We ran revPBE+D3 on CrB-type niobium monoboride and found that its formation energy is -0.89 eV per atom.
We ran PET-OMat (a learned potential that was trained on PBE), at its own relaxed structure and not DFT's on Pt2B (P63/mmc) and found that its formation energy is -0.19 eV per atom.
We ran rVV10 on orthorhombic BaBr2 (Pnma) and found that its formation energy is -2.30 eV per atom. In the lab, it shows a formation enthalpy of -755 kJ/mol (298 K).
When lithium metasilicate (Li2SiO3) (Cmc21, orthorhombic) is calculated with PBE+D3, the formation energy is -2.62 eV per atom. In the lab, it shows a formation enthalpy of -1648.1 kJ/mol (298 K).